Simulation summary

According to MVS, ZnCo2Zr (Fm-3m) has a density of states within about 0.4 eV of the Fermi energy of 0.499 states/eV per atom.